DFT results

compound, space group, case, functional, result
LaYSbBi, R3m, -1% uniaxial strain along [11-20], WC, "near-Fermi-level density of states (DOS, window half-width ≈ 0.2 eV) 0.160 states/eV per atom; Fermi velocity averaged over the Fermi surface 5.958 10⁵ m/s"
MoNb₃As₆, Cm, at 9 GPa, DFT (r2SCAN), "near-Fermi-level density of states (DOS, window half-width ≈ 0.2 eV) 0.313 states/eV per atom"